First-principles data

When an excess fluorine atom in a-WN (mean of the values at each cell's most stable position) is calculated with r2SCAN (remark: a most stable site has a host atom moved to another place, and a lower one may have been missed; a learned potential made the glass), the coordination number of F is 4.7.